Calculated properties

gold(III) oxide [Fdd2, no. 43], F_{O}, 8a (0, 0, 0.06) / r2SCAN with HSE06 band edges / unpaired-spin count for q = +1 0.00 / unpaired-spin count for q = 0 1